DFT results

DFT-PBEsol gives tetragonal Y3Ni8Ge8 in #139 (compare: mixture) a volume in PBEsol of 14.96 Å³ per atom and a formation energy in PBEsol of -0.628 eV per atom. DFT-PBEsol gives rhombohedral Pd3CuAs8 in #148 (compare: mixture) a volume in PBEsol of 17.67 Å³ per atom and a formation energy in PBEsol of -0.246 eV per atom. DFT-PBEsol predicts that rhombohedral CuAl31As31I in #160 (compare: mixture) has a volume in PBEsol of 22.97 Å³ per atom and a formation energy in PBEsol of -0.406 eV per atom. DFT-PBEsol gives α-ThSi2-type LaSi2 (compare: mixture) a volume in PBEsol of 20.99 Å³ per atom and a formation energy in PBEsol of -0.727 eV per atom. Experiment gives it a formation enthalpy of -183 kJ/mol (298 K). DFT-PBEsol gives monoclinic Sr3Y8CuF32 in #8 (compare: mixture) a volume in PBEsol of 13.45 Å³ per atom, a formation energy in PBEsol of -3.895 eV per atom and a largest moment on an atom in PBEsol of 0.68 μB. DFT-PBEsol predicts that monoclinic Si17O6N14 in #4 (compare: mixture) has a volume in PBEsol of 12.62 Å³ per atom and a formation energy in PBEsol of -1.490 eV per atom. DFT-PBEsol predicts that tetragonal LaFe2Ge2 in #139 (compare: mixture) has a volume in PBEsol of 16.67 Å³ per atom, a formation energy in PBEsol of -0.495 eV per atom and a largest moment on an atom in PBEsol of 0.00 μB. DFT-PBEsol gives rhombohedral ScInTe2 in #166 (compare: mixture) a volume in PBEsol of 29.01 Å³ per atom and a formation energy in PBEsol of -0.838 eV per atom.